Computed values

- ScAsO4 (scandium arsenate) in I4_1/a, No. 88: DFT (PBE) average volume per atom 11 Å^3/atom
- Au1 I1 S2 in P-1, No. 2: r²SCAN+D4 mass density 5.77 g/cm^3
- barium manganese palladium oxide Ba8Mn13Pd3O40 in P2/m, No. 10: r²SCAN+U average volume per atom 13 Å^3/atom
- MgNi2P in Pnma: DFT (r2SCAN) mass density 5.71 g/cm^3, decomposition energy ΔE_d (compound minus competing phases) -14 meV/atom, energy of cohesion 4.18 eV/atom, density of states at the Fermi level 0.35 per eV per atom
- manganese cobalt nitride MnCo3N in Pm-3m, No. 221: DFT (PBE) average volume per atom 11 Å^3/atom
- lutetium uranium fluoride LuUF6 in P2_1/m, No. 11: DFT (r2SCAN) mass density 8.51 g/cm^3, decomposition energy ΔE_d (compound minus competing phases) 21 meV/atom, energy of cohesion 6.06 eV/atom
- As1 K1 S1 Se1 in P1, No. 1: rev-vdW-DF2 total magnetic moment per atom 0.0 Bohr magnetons per atom
- F1 Li1 Ni5 O5 in P4/mmm, No. 123: r²SCAN+U volume expansion on Li insertion, relative to the empty host 2.3 %, average voltage for full Li extraction 4.66 V, average Li binding energy 4.66 eV/atom, energy of the fully Li-extracted structure relative to competing phases 86 meV/atom, energy relative to competing phases after complete removal of lithium 86 meV/atom